DFT results

gas-phase dissociative ionization e⁻ + PdMe → Pd + CH3⁺ + 2 e⁻ / PBE0-D3(BJ)//ωB97X-D3(BJ) (remark: not checked against measurements) / thermochemical threshold Eth(0 K): 11.90 eV